Simulation summary

## V5CdRb4O15Cl (space group P4)
r2SCAN+SOC results
valence-band spin splitting: 1 meV
spin splitting of the conduction band: 0.00 meV

## GaMgF6 (space group Fm-3m)
r2SCAN meta-GGA results
density of states at the Fermi level: 0.67 per eV per atom

## Ga4In2Ba (space group Immm)
r2SCAN meta-GGA results
avg. Bader charge (Ba): 1.17 e
avg. Bader charge (In): 0.10 e
avg. Bader charge (Ga): -0.34 e

## Co2Ca2SiC (space group Immm)
r2SCAN meta-GGA results
formation energy: -0.32 eV per atom

## KGeIO6 (space group P312)
r2SCAN meta-GGA results
mh (∥ ab): 16 m_0
effective hole mass along the crystallographic c axis: 35 m_0

## ZnMnWO6 (space group P42nm)
r2SCAN+U results
effective mass of electrons: 1.60 m_0

## SrBa2O3 (space group Immm)
r2SCAN meta-GGA results
Sr quadrupolar coupling magnitude: 31.0 MHz
Sr NQR frequency ν_NQR (highest line): 4.77 MHz

## Bi3GaIn4 (space group C2/m)
r2SCAN+rVV10 results
Fermi-level density of states g(EF) in the presence of SOC: 0.48 per eV per atom

## CdCu2Cs3Br9 (space group P-3m1)
r2SCAN+U+rVV10 results
5p orbital population per Cs atom (occupied states): 6.0
cesium 5p band centre (filled states only, Fermi level at zero): -6.72 eV
3d orbital population per Cu atom (occupied states): 9.6
copper 3d band centre (filled states only, Fermi level at zero): -2.84 eV
4d orbital population per Cd atom (occupied states): 10
cadmium 4d band centre (filled states only, Fermi level at zero): -7.89 eV

## Cs2Y2ZrS6 (space group C2/m)
r2SCAN+rVV10 results
avg. Bader charge (Cs): 0.82 e
avg. Bader charge (Y): 2.03 e
avg. Bader charge (Zr): 2.24 e
avg. Bader charge (S): -1.32 e

## cesium hexafluorovanadate(V) (space group R-3m)
r2SCAN meta-GGA results
density-of-states mass of conduction electrons: 20 m_0
effective DOS Nc (T = 300 K): 2.2e+21 per cm³
ΔE to next CB: 0.00 eV
effective mass of holes: 7.8 m_0
hole DOS mass mdh: 13 m_0
effective valence band density of states (300 K): 1.1e+21 per cm³

## PtNbTa2 (space group P42/mmc)
r2SCAN meta-GGA results
mean interband ε″ (800–2500 nm): 57

## KCu(HSeO3)2Cl (space group P2/c)
HSE06 hybrid DFT results
magnitude of the largest Cu magnetic moment within atomic spheres: 0.77 μ_B

## nickel selenite (space group C2/m)
r2SCAN+U+rVV10 results
avg. Bader charge (Ni): 1.37 e
avg. Bader charge (Se): 2.04 e
avg. Bader charge (O): -1.14 e

## MnZn2CaF8 (space group I-4)
r2SCAN+U results
3d orbital population per Zn atom (occupied states): 9.9
DOS-weighted average of E − E_VBM over occupied Zn 3d states: -3.89 eV
3d orbital population per Mn atom (occupied states): 5.1
DOS-weighted average of E − E_VBM over occupied Mn 3d states: -1.04 eV
2p orbital population per F atom (occupied states): 5.8
DOS-weighted average of E − E_VBM over occupied F 2p states: -3.40 eV

## MgIn8Sn2 (space group C2/m)
r2SCAN meta-GGA results
formation energy: 0.05 eV per atom

## NiLaSi (space group P21/c)
r2SCAN meta-GGA results
Im ε_inter at ħω = 3 eV: 12
Im ε_inter at ħω = 5 eV: 8.7

## Bi2Pd15Sr2 (space group R-3m)
r2SCAN meta-GGA results
density of states at the Fermi level: 0.96 per eV per atom

## MnLa2O6 (space group C2/c)
r2SCAN+U results
effective mass of electrons: 9.40 m_0

## C7H6ClNO2 (space group P-1)
r2SCAN+rVV10 results
formation energy: -0.26 eV per atom

## SnRh5Ge (space group P4/mmm)
r2SCAN meta-GGA results
volume: 15.3 Å3/atom

## NpGaRb2Br6 (space group P21/c)
r2SCAN+U results
avg. Bader vol. (Rb): 30.2 Å3
avg. Bader vol. (Ga): 24.5 Å3
avg. Bader vol. (Np): 22.1 Å3
avg. Bader vol. (Br): 43.8 Å3

## AlNi2Si (space group P4/mmm)
r2SCAN meta-GGA results
avg. Bader charge (Ni): -1.11 e
avg. Bader charge (Al): 1.78 e
avg. Bader charge (Si): 0.45 e

## β-nickel pyroarsenate
r2SCAN+U results
avg. Bader vol. (Ni): 9.7 Å3
avg. Bader vol. (As): 7.0 Å3
avg. Bader vol. (O): 13.5 Å3